First-principles data

crystal  case  functional  remark  calculated mean energy of the lowest majority-spin W d level in the gap (above the valence band edge) [eV]  calculated bottom of the lowest majority-spin W d level in the gap (above the valence band edge) [eV]  calculated top of the lowest majority-spin W d level in the gap (above the valence band edge) [eV]  filling of the lowest majority-spin W d level in the gap [%]  share on W of the lowest majority-spin W d level in the gap [%]
W-doped β-Ga2O3 (C2/m, 4.17% of Ga sites substituted, 1.6×10²¹ cm⁻³)  uncharged dopants in a regular array, each next to 6 oxygen atoms, r2SCAN lattice as before doping, mirror-only site symmetry, SOC ignored  HSE06 on r2SCAN geometries  not checked against measurements  3.45  3.41  3.49  100  80